reaction NH* + O* → OH* + N* on Si-terminated hexagonal MoSi2(10-11) by RPBE//rev-vdW-DF2 → ΔE‡ from the separately adsorbed reactants 1.08 eV
CaCu₅ in P6/mmm by RPBE + Boltzmann transport (remark: the same calculation in r2SCAN missed its lab check) → electron mean free path λ along a at 295 K, from the ρλ product and the phonon-limited resistivity 16.9 nm, electron mean free path λ along c at 295 K, from the ρλ product and the phonon-limited resistivity 18.7 nm, current-weighted average electronic mean free path in the a direction at 295 K 19.0 nm, electron mean free path along [001], weighted by contribution to the current, at 295 K 18.6 nm
surface reaction C₂H₅* → C₂H₄* + H* on the Al-terminated γ-TiAl(110) surface by harmonic transition-state theory on r2SCAN+rVV10//rev-vdW-DF2 (remark: the same calculation in rev-vdW-DF2 missed its lab check on barriers; the slab's lower magnetic state isn't used) → log₁₀ of the forward rate constant k_f (s⁻¹) at 200 °C 3.3, log₁₀ of the forward rate constant k_f (s⁻¹) at 300 °C 4.9, log₁₀ of the forward rate constant k_f (s⁻¹) at 400 °C 6.0, 300 °C reverse rate constant per site at unit coverages, log10(k/s⁻¹) 6.4
bare Ru(0001), bis(ethylcyclopentadienyl)ruthenium adsorbed on a full inhibitor layer of benzenethiol (bound by PhSH → C6H5* + S* + ½ H2; 1.9 per nm²), 1.57 nm² cell, gas at 10 Pa by transition-state theory on rev-vdW-DF2//r2SCAN+rVV10 (remark: not checked against measurements; with estimated vibrations) → log10 θ_mol,eq (fractional, non-reactive) at 250 °C -7.8
ZrAl in Cmcm, Al randomly substituted for Zr, concentration 12% on the zirconium sublattice, 6.2 per 100 sites overall by PBEsol → electronic density of states at the Fermi energy, N(E_F) 0.65 states/(eV atom)
gas-phase dissociation C7F8⁻ → C7F7⁻ (SMILES F[C](F)c1c(F)c(F)c(F)c(F)c1F) + F, parent molecule: octafluorotoluene by ωB97M-V//ωB97X-D3(BJ) (remark: not checked against measurements) → dissociation energy D_0 4.20 eV
diamond cubic Si in Fd-3m, vacancy of Si next to a vacancy of Si, net spin 0 μB at charge 0 and 1 μB at charge -1 by HSE06 + one-dimensional multiphonon theory (remark: may be a broken-symmetry spin state; the spin is unsure; from an extrapolated curve; other routes probably dominate; such values missed their lab check badly, and real capture can be far faster) → σ_p(T = 300 K) for direct multiphonon capture of a hole at a defect of charge -1 4.8e-21 cm², σ_p(T = 150 K) for direct multiphonon capture of a hole at a defect of charge -1 2.5e-24 cm², σ_p(T = 450 K) for direct multiphonon capture of a hole at a defect of charge -1 2.3e-19 cm², direct multiphonon rate coefficient for hole capture at T = 300 K into the defect with initial charge q = -1 7.5e-14 cm³/s, activation energy of the hole capture cross section near 300 K for charge state -1 0.27 eV
N(CH₃)₂* → CH₃NCH₂* + H* on Al/Rh-terminated RhAl(110) by optB88-vdW//rev-vdW-DF2 (remark: not checked against measurements) → ΔE of reaction with adsorbates at infinite separation 0.02 eV
C substituting for one Si atom in the outermost atomic layer of Si-terminated Mo₃Si(110) by rev-vdW-DF2 (remark: this method missed its lab check on pure metals) → substitution energy of C for Si (C referenced to gas-phase CH₄ minus 2 H₂, Si to solid Si) 3.06 eV, segregation energy E_seg with respect to the same type of site at a depth of 3.2 Å (negative if this site is favoured) -1.68 eV
3C-GaP, Ta atom occupying a Ga lattice site, charge q = 0, 2S = 2, n_def = 1×10²⁰ cm⁻³ by HSE06 (partly with r2SCAN force constants) + T-matrix and Boltzmann transport (remark: the same calculation in r2SCAN missed its lab check; leaves out scattering by the defect's spin or reorientation; from a small supercell, whose images affect the defect strongly) → phonon thermal conductivity k_ph at 300 K for a Casimir length of 20 nm 6.27 W m⁻¹ K⁻¹, phonon thermal conductivity k_ph at 300 K for a Casimir length of 100 nm 12.8 W m⁻¹ K⁻¹, phonon thermal conductivity k_ph at 300 K for a Casimir length of 1000 nm 22.3 W m⁻¹ K⁻¹
dissociation of gaseous SnH₃(CF₃) into SnH₃ and CF₃ by ωB97M-V//ωB97X-D3(BJ) (remark: not checked against measurements) → BDE(0 K) 2.90 eV
gas-phase dissociation AlF3(NHMe2)⁻ (in loosely held pieces) → AlF2(NHMe2)⁻ (as loosely held pieces) + F by ωB97M-V//ωB97X-D3(BJ) (remark: not checked against measurements; the ion is at best metastable; a dipole-bound anion wouldn't show in this basis) → dissociation energy D_0 5.35 eV
single gas-phase pair of neutral Be and Sb atoms, lowest-energy electronic solution found, head-on encounter, energy as E_CM by scalar-relativistic r2SCAN (remark: not checked against measurements) → internuclear separation at closest approach for E = 1000 eV 0.3717 angstrom, internuclear separation at closest approach for E = 3000 eV 0.2317 angstrom
single gas-phase pair of neutral Fe and Te atoms, lowest state found, referenced to the free atoms by scalar-relativistic ωB97M-V (remark: not checked against measurements) → interaction potential at an internuclear distance of 0.7 Å 646.5 eV, interaction potential at an internuclear distance of 0.8 Å 399.5 eV, interaction potential at an internuclear distance of 0.9 Å 254.5 eV, interaction potential at an internuclear distance of 1 Å 163.4 eV, interaction potential at an internuclear distance of 1.1 Å 104.0 eV, interaction potential at an internuclear distance of 1.2 Å 66.82 eV
Ag in Fm-3m, free-standing 3.05 nm thick (110) film, 21 atomic layers, 300 K, current along [1-10] by r2SCAN (remark: not checked against measurements) → ballistic conductance per unit width at E − E_F = -0.2 eV 34.8 G₀/nm, ballistic conductance per unit width at E − E_F = -0.1 eV 35.5 G₀/nm, ballistic conductance per unit width at E − E_F = +0.1 eV 36.1 G₀/nm, ballistic conductance per unit width at E − E_F = +0.2 eV 36.1 G₀/nm
Al₃Sc in Pm3̄m, substrate-free layer, 0.71 nm thick, parallel to the (111) plane, 3 atomic planes, ordered array of 3.5 H adatoms per nm² on the upper surface, at 300 K, current flow in the [12̄1] direction by PBEsol on rescaled r2SCAN geometries (remark: not checked against measurements) → ballistic conductance per unit width at E − E_F = -0.2 eV 4.23 G₀/nm, ballistic conductance per unit width at E − E_F = -0.1 eV 3.45 G₀/nm, ballistic conductance per unit width at E − E_F = +0.1 eV 3.48 G₀/nm, ballistic conductance per unit width at E − E_F = +0.2 eV 4.53 G₀/nm
elementary step CH₃CH* + * → CH₃C* + H* on Rh(111) by RPBE//rev-vdW-DF2 → transition-state energy relative to the adsorbed reactant 0.02 eV
gaseous AsH2(OtBu)⁻, doublet, anion of: (tert-butoxy)arsine by ωB97X-D3(BJ) (remark: the ion is at best metastable) → E_ZPE 3.748 eV
amorphous phase of InGaZnO₄ (270 K/ps quench), O atom (bonded to 3 Ga at 1.86 to 1.91 Å), pristine structure from quench run 2 by LAK on r2SCAN geometries (remark: such values missed their lab check; a learned potential made the glass) → C_Q(¹⁷O) 4.91 MHz
amorphous In-Ga-Zn-O (In:Ga:Zn = 2:1:3), Zn atom (neighbours O at 1.89, 1.96 and 2.16 Å; H at 1.69 Å; nearest metal Ga at 2.64 Å; 1.69 Å from the defect) at an O vacancy holding one H (charge 0; as H on metal; the missing O was bonded to 2 In, 1 Ga and 1 Zn; nearest metals Zn at 2.1 Å, In at 2.2 Å, In at 2.2 Å, Ga at 2.2 Å and Zn at 3.4 Å) by LAK on r2SCAN geometries (remark: not checked against measurements; a learned potential made the glass; the isotropic part lacks core polarization; this form is never the stable one in HSE06) → ⁶⁷Zn isotropic hyperfine parameter A_iso 40.8 MHz, smallest-magnitude principal component of the zinc-67 hyperfine interaction 36.8 MHz, ⁶⁷Zn hyperfine principal value (intermediate in magnitude) 38.2 MHz, largest-magnitude ⁶⁷Zn A-tensor principal component 47.3 MHz
a-SiO₂ surface at a coverage of 4.1 Si-CH₃ nm⁻², etch step (*O)2Si(CH3)2 + HCl(g) → (*O)2SiCl(CH3) + CH4(g) (HCl replacing CH3), cleavage of the 1.84 Å bond of the Si initially coordinated by O at 1.64 and 1.65 Å and C at 1.84 and 1.85 Å, cell area 1.45 nm² by r2SCAN+rVV10 (remark: may include the release of crowding strain; one patch of a glass that a learned potential made; one site of one small amorphous model) → ZPE contribution to the overall reaction energy (reactants and products both separated) 0.04 eV
α-SnO, Si atom occupying an O lattice site by r2SCAN+rVV10 → Bader charge of the Si atom in charge state 0 0.28 e
tetragonal ZrO₂:La,Mo (P42/nmc, 6.25% La and 3.12% Mo relative to all cations), unstressed, disorder represented by a single Zr₂₉La₂MoO₆₄ quasirandom cell by HSE06 (remark: not checked against measurements) → smallest pseudocubic lattice constant 5.114 angstrom, second-longest pseudocubic lattice parameter 5.138 angstrom, pseudocubic long-axis length 5.222 angstrom
Ir_4 on clean AlN(101̄0), most stable flat-lying geometry by r2SCAN+rVV10 (remark: the flat form isn't level) → min. d(Ir–Ir), intracluster 2.38 angstrom, minimum distance to surface N atoms 1.99 angstrom, net Bader charge of the cluster -1.10 e, Hirshfeld-partitioned net spin moment on the supported cluster 3.7 Bohr magnetons, binding energy of the cluster to the surface, relative to the free cluster in the same frozen geometry (positive if bound) 9.96 eV